Computed values

| formula | symmetry | functional | result |
|---|---|---|---|
| YCu5In7 | Imm2, orthorhombic | r2SCAN meta-GGA | spectral extent of optical hyperbolicity 0.00 eV; average interband ε₂ between 800 and 2500 nm 43 |
| K3YF6 | P21/c | HSE06 hybrid DFT | calculated smallest direct band-gap energy Eg,dir 8.84 eV; calculated energy gap including spin-orbit interaction 8.74 eV |